DFT results

Al2Ca3Ga4(010) surface (C2/m, no. 12), 6.6 Å thick layer; r²SCAN; density of states within about 0.2 eV of the Fermi energy: 0.488 states/eV per atom
Ga3Rh2RuSc3(10-10) surface (P-62m, no. 189), 18.9 Å thick layer; BEEF-vdW; density of states within about 0.2 eV of the Fermi energy: 0.661 states/eV per atom
Y4SiGeS2 (I-4m2), (100) surface, 5.6 Å film; SG4; density of states within about 0.2 eV of the Fermi energy: 0.110 states/eV per atom
B3Ir2 (P63/mmc, no. 194); HSE; density of states within about 0.2 eV of the Fermi energy: 0.177 states/eV per atom
VCr2 (I4/mmm), (001) surface, 17.2 Å film; r²SCAN (remark: doubtful); density of states within about 0.2 eV of the Fermi energy: 0.686 states/eV per atom; spin polarization near the Fermi level: -12.05 %; highest spin moment of any atom: 2.990 μ_B
CoCu2(11-20) surface (P-6m2, no. 187), 7.4 Å thick layer; HSEsol; density of states within about 0.2 eV of the Fermi energy: 0.280 states/eV per atom; highest spin moment of any atom: 2.149 μ_B
Al4Ni3Ru2Ti(110) surface (P4mm, no. 99), 4.2 Å thick layer; HSE12s; density of states within about 0.2 eV of the Fermi energy: 0.354 states/eV per atom
AlHf4P(101) surface (P4/mcc, no. 124), 8.2 Å thick layer; r²SCAN; density of states within about 0.2 eV of the Fermi energy: 0.724 states/eV per atom
Ir3Ni(110) surface (P4/mmm, no. 123), 7.6 Å thick layer; HSE; density of states within about 0.2 eV of the Fermi energy: 1.214 states/eV per atom
InMg2Y3(110) surface (P4/mmm, no. 123), 5.3 Å thick layer; r2SCAN+D3(BJ)-ATM; density of states within about 0.2 eV of the Fermi energy: 1.414 states/eV per atom
C2NiPu(010) surface (Amm2, no. 38), 4.5 Å thick layer; PBEsol+SOC; density of states within about 0.2 eV of the Fermi energy: 1.680 states/eV per atom; highest spin moment of any atom: 4.628 μ_B; maximum magnitude of the site-projected orbital moment: 2.530 μ_B
MnCo8 (I4/mmm); GGA-PBEsol; density of states within about 0.2 eV of the Fermi energy: 1.224 states/eV per atom; spin polarization near the Fermi level: -38.48 %; shear modulus (VRH average): 98.30 GPa; E_VRH: 251.9 GPa; c11: 351.1 GPa; c12: 71.60 GPa